DFT results

## Ca₄MnO₅ (space group R3̄m)
DFT (r2SCAN) results
calculated density: 3.74 g/cm^3
formation energy with respect to competing phases: 27 meV per atom
cohesive energy (E_coh): 5.51 eV/atom

## Ti2TaSn (space group Cmcm)
DFT (r2SCAN) results
calculated density: 9.15 g/cm^3
formation energy with respect to competing phases: -5 meV per atom
total DOS at the Fermi energy: 0.86 per eV per atom

## Cd2TeS (space group P-4m2)
r²SCAN+rVV10 results
calculated density: 5.40 g/cm^3
formation energy with respect to competing phases: 39 meV per atom
cohesive energy (E_coh): 2.67 eV/atom

## Ti₂Si (space group I4/mcm)
DFT (r2SCAN) results
calculated density: 4.42 g/cm^3
formation energy with respect to competing phases: -2 meV per atom
total DOS at the Fermi energy: 0.43 per eV per atom

## In₂AlAs₃ (space group I4̄m2)
DFT (r2SCAN) results
calculated density: 5.04 g/cm^3
formation energy with respect to competing phases: 15 meV per atom
cohesive energy (E_coh): 3.29 eV/atom

## Rb₂Zn₃SiAs₄ (space group C222)
r²SCAN+rVV10 results
calculated density: 4.85 g/cm^3
formation energy with respect to competing phases: -4 meV per atom
cohesive energy (E_coh): 2.83 eV/atom

## Y₂Te (space group I4/mmm)
DFT-PBEsol results
calculated density: 6.43 g/cm^3
formation energy with respect to competing phases: 48 meV per atom
total DOS at the Fermi energy: 0.81 per eV per atom

## Cr₆Re₇ (space group R3̄m)
DFT (r2SCAN) results
calculated density: 15.70 g/cm^3
formation energy with respect to competing phases: 94 meV per atom
cohesive energy (E_coh): 5.58 eV/atom
total DOS at the Fermi energy: 0.96 per eV per atom

## Sc8C3N (space group R-3m)
DFT (r2SCAN) results
calculated density: 3.30 g/cm^3
formation energy with respect to competing phases: -1 meV per atom
cohesive energy (E_coh): 5.79 eV/atom
total DOS at the Fermi energy: 0.41 per eV per atom

## TaNb₂Au (space group Cmmm)
DFT (LDA) results
calculated density: 13.85 g/cm^3
formation energy with respect to competing phases: 15 meV per atom
total DOS at the Fermi energy: 0.65 per eV per atom

## Sc₄GeS₃ (space group I4/mmm)
DFT (r2SCAN) results
calculated density: 3.90 g/cm^3
formation energy with respect to competing phases: -6 meV per atom
cohesive energy (E_coh): 5.46 eV/atom
total DOS at the Fermi energy: 0.37 per eV per atom

## Y₃GaTe₂ (space group C2/m)
DFT (r2SCAN) results
calculated density: 5.72 g/cm^3
formation energy with respect to competing phases: 13 meV per atom
cohesive energy (E_coh): 4.62 eV/atom
total DOS at the Fermi energy: 0.22 per eV per atom

## LiCdCl3 (space group Pnma)
r²SCAN+rVV10 results
calculated density: 3.27 g/cm^3
formation energy with respect to competing phases: 91 meV per atom
cohesive energy (E_coh): 2.99 eV/atom

## Cu3VTe2Se2 (space group Cmm2)
r²SCAN+rVV10 results
calculated density: 5.89 g/cm^3
formation energy with respect to competing phases: 2 meV per atom
cohesive energy (E_coh): 3.88 eV/atom

## diniobium carbide (space group Pbcn)
DFT (r2SCAN) results
calculated density: 7.80 g/cm^3
formation energy with respect to competing phases: 17 meV per atom
cohesive energy (E_coh): 7.40 eV/atom
total DOS at the Fermi energy: 0.38 per eV per atom
measured: Nb2C (hexagonal, P63/mmc): cohesive energy 8.1 eV per atom (atomization energy from thermochemical data at 298 K); Nb2C (β, hexagonal): density 7.85 g/cm³ (X-ray density)

## Y₃NiSn₃ (space group C2/m)
DFT (r2SCAN) results
calculated density: 6.60 g/cm^3
formation energy with respect to competing phases: 15 meV per atom
cohesive energy (E_coh): 4.59 eV/atom
total DOS at the Fermi energy: 0.50 per eV per atom

## BaAlBO₄ (space group R3)
DFT (r2SCAN) results
calculated density: 4.20 g/cm^3
formation energy with respect to competing phases: 25 meV per atom
cohesive energy (E_coh): 6.40 eV/atom

## KNa₂PS₄ (space group P4̄2₁c)
DFT (r2SCAN) results
calculated density: 2.20 g/cm^3
cohesive energy (E_coh): 3.39 eV/atom

## InAl₂N₃ (space group Cmc2₁)
DFT (r2SCAN) results
calculated density: 4.92 g/cm^3
formation energy with respect to competing phases: 8 meV per atom
cohesive energy (E_coh): 5.10 eV/atom

## magnesium metagermanate (space group Pbca)
DFT (r2SCAN) results
calculated density: 4.27 g/cm^3
formation energy with respect to competing phases: 6 meV per atom
cohesive energy (E_coh): 5.17 eV/atom
measured: MgGeO3 (ilmenite, R-3): density 4.97 g/cm³

## Sc₈CN₃ (space group R3̄m)
DFT (r2SCAN) results
calculated density: 3.50 g/cm^3
formation energy with respect to competing phases: 25 meV per atom
cohesive energy (E_coh): 5.74 eV/atom
total DOS at the Fermi energy: 0.59 per eV per atom

## Y₃SbO₇ (space group Cmcm)
DFT (r2SCAN) results
calculated density: 5.72 g/cm^3
formation energy with respect to competing phases: -53 meV per atom
cohesive energy (E_coh): 6.41 eV/atom

## Pd₅CdAs (space group P4/mmm)
DFT (r2SCAN) results
calculated density: 10.51 g/cm^3
formation energy with respect to competing phases: -46 meV per atom
total DOS at the Fermi energy: 0.30 per eV per atom

## Pr₄Te₃Se (space group R3̄m)
r²SCAN+rVV10 results
calculated density: 6.81 g/cm^3
formation energy with respect to competing phases: 8 meV per atom
total DOS at the Fermi energy: 0.44 per eV per atom

## VPd (space group P4/mmm)
DFT-PBEsol results
calculated density: 9.60 g/cm^3
formation energy with respect to competing phases: 32 meV per atom
total DOS at the Fermi energy: 0.91 per eV per atom

## Y₂MgZn₃ (space group P3̄m1)
DFT (r2SCAN) results
calculated density: 5.32 g/cm^3
formation energy with respect to competing phases: 33 meV per atom
cohesive energy (E_coh): 2.75 eV/atom
total DOS at the Fermi energy: 0.54 per eV per atom

## BeZnSn₂Sb₄ (space group I4̄)
DFT (r2SCAN) results
calculated density: 5.56 g/cm^3
formation energy with respect to competing phases: 4 meV per atom
cohesive energy (E_coh): 2.82 eV/atom

## LaNiO2(O2) (space group P-1)
r²SCAN+U results
calculated density: 5.62 g/cm^3
formation energy with respect to competing phases: 169 meV per atom

## CsNi₄Sb₂ (space group R3̄m)
DFT (r2SCAN) results
calculated density: 7.04 g/cm^3
formation energy with respect to competing phases: 19 meV per atom
cohesive energy (E_coh): 3.71 eV/atom
total DOS at the Fermi energy: 0.73 per eV per atom

## SrCoGa₄ (space group Pmma)
DFT-PBEsol results
calculated density: 6.57 g/cm^3
formation energy with respect to competing phases: 19 meV per atom
total DOS at the Fermi energy: 0.34 per eV per atom

## Pr3CuN3 (space group P4/mmm)
r²SCAN+rVV10 results
calculated density: 7.39 g/cm^3
formation energy with respect to competing phases: 47 meV per atom
total DOS at the Fermi energy: 0.32 per eV per atom

## SmCuSb₂ (space group P4/nmm)
DFT-PBEsol results
calculated density: 8.43 g/cm^3
formation energy with respect to competing phases: -13 meV per atom
total DOS at the Fermi energy: 0.27 per eV per atom